Simulation summary

crystal; symmetry; system; theory; result
ZnSnI4Br2; -; sheet; PBE; electron affinity 5.1 eV
In2PAs; R3m; (11-20) surface, 4.3 Å film; HSE06; calculated lowest direct band-gap energy E_dir 2.365 eV